* fluorinated monoclinic HfO2(-111), with 18.3 F per nm², after adding 6.1 HF per nm², one impact of a neutral 50 eV Ar atom, normally incident, aim offset 0.1 Å from the highest Hf atom, line passing F (1.6 Å above the top) at 1.11 Å and F (1.2 Å above the top) at 1.72 Å, slab 0 K, depth origin at the host's highest atom, increasing downward, negative above: r2SCAN molecular dynamics (remark: the total energy wasn't well conserved; one trajectory, not a mean) lattice kinetic energy of the slab at time 0.8 fs 0.00 eV, lattice kinetic energy of the slab at time 5 fs 0.00 eV, lattice kinetic energy of the slab at time 9.2 fs 0.03 eV, lattice kinetic energy of the slab at time 13.6 fs 1.10 eV, lattice kinetic energy of the slab at time 18.5 fs 9.37 eV, lattice kinetic energy of the slab at time 25.2 fs 20.13 eV
* β-Si3N4(0001) with 6.0 Si-H and 6.0 NH per nm², one impact of a neutral 25 eV Ar atom, incident along the normal, on a line that passes 0.10 Å from H 0.6 Å above the top and 0.53 Å from N 0.2 Å below the top, slab at 0 K, depths below the host's highest atom, negative above it: r2SCAN molecular dynamics (remark: one trajectory, not a mean) lattice kinetic energy of the slab at time 210.8 fs 5.55 eV, lattice kinetic energy of the slab at time 251 fs 5.80 eV
* (100) face of Si0.5Ge0.5 with a dimer reconstruction of 2×1 periodicity and one chemisorbed hydrogen per dimer atom, one impact of a neutral 25 eV Ar atom, incident along the surface normal, aim point 0.1 Å from the topmost Si, trajectory 0.50 Å from H (1.4 Å above the top) and 0.10 Å from a top Si, T = 0 K, depth measured down from the topmost host atom (negative above): r2SCAN molecular dynamics (remark: one trajectory, not a mean) lattice kinetic energy of the slab at time 33.4 fs 7.23 eV, lattice kinetic energy of the slab at time 67.3 fs 11.60 eV, lattice kinetic energy of the slab at time 143.3 fs 4.68 eV, lattice kinetic energy of the slab at time 212.4 fs 4.71 eV, lattice kinetic energy of the slab at time 329.6 fs 5.32 eV, lattice kinetic energy of the slab at time 405.4 fs 5.36 eV
* bare Si(100), with buckled dimers (p(2×2)), one impact of a neutral 50 eV Kr atom, incident along the normal, aimed at a point 0.1 Å from the highest Si atom, on a line that passes 0.10 Å from Si at the top and 1.82 Å from Si 1.4 Å below the top, slab at 0 K, depths below the host's highest atom, negative above it: r2SCAN molecular dynamics (remark: one trajectory, not a mean) lattice kinetic energy of the slab at time 1.2 fs 0.00 eV, lattice kinetic energy of the slab at time 7.3 fs 0.00 eV, lattice kinetic energy of the slab at time 13.4 fs 0.02 eV, lattice kinetic energy of the slab at time 19.5 fs 0.32 eV, lattice kinetic energy of the slab at time 26.2 fs 7.45 eV, lattice kinetic energy of the slab at time 27.6 fs 12.29 eV
* W(110) without adsorbates, one impact of a neutral 5 eV H atom, target at 0 K, bombarded at normal incidence, line of incidence 0.87 Å from W in the surface plane and 0.84 Å from W 2.1 Å beneath it, depth zero at the highest host atom, negative on the vacuum side: r2SCAN molecular dynamics (remark: one trajectory, not a mean; leaves out the loss to the electrons, which may be larger) lattice kinetic energy of the slab at time 0.3 fs 0.00 eV, lattice kinetic energy of the slab at time 2.1 fs 0.00 eV, lattice kinetic energy of the slab at time 3.8 fs 0.00 eV, lattice kinetic energy of the slab at time 5.7 fs 0.00 eV, lattice kinetic energy of the slab at time 6 fs 0.01 eV, lattice kinetic energy of the slab at time 7.8 fs 0.05 eV